1. silver zinc iron fluoride (AgZnFeF₆) in P3̄1c: r²SCAN+U principal component of the electric field gradient at the iron site 1.67 ×10²¹ V/m², η of the EFG at Fe 0.00, principal component of the electric field gradient at the fluorine site -6.55 ×10²¹ V/m², η of the EFG at F 0.49
2. tin tantalum niobium telluride (Sn₂TaNbTe₄) in P6̄m2: r²SCAN+rVV10 principal component of the electric field gradient at the niobium site -5.06 ×10²¹ V/m², η of the EFG at Nb 0.00, absolute value of eQV_zz/h at the niobium nucleus 39.2 MHz, frequency of the uppermost Nb NQR line 6.53 MHz
3. Li3MnAsO6 in C2: r²SCAN+U principal component of the electric field gradient at the manganese site 1.52 ×10²¹ V/m², η of the EFG at Mn 0.55, absolute value of eQV_zz/h at the manganese nucleus 12.1 MHz, frequency of the uppermost Mn NQR line 3.46 MHz, principal component of the electric field gradient at the arsenic site 2.37 ×10²¹ V/m², η of the EFG at As 0.16
4. Cs8Bi2S in Immm: r²SCAN+rVV10 principal component of the electric field gradient at the bismuth site -12.0 ×10²¹ V/m², η of the EFG at Bi 0.92, absolute value of eQV_zz/h at the bismuth nucleus 123 MHz, frequency of the uppermost Bi NQR line 19.0 MHz, principal component of the electric field gradient at the sulfur site 3.30 ×10²¹ V/m², η of the EFG at S 0.21